Computed values

According to MGGAC, Mn2SrBa2O8 [R-3m] has a total magnetic moment per atom of 0.31 Bohr magnetons per atom. At the DFT-HSE06 level, SnGaZn2Au4La2 [C222] shows a density of states N(E) averaged over approximately E_F ± 0.2 eV of 0.449 states/eV per atom.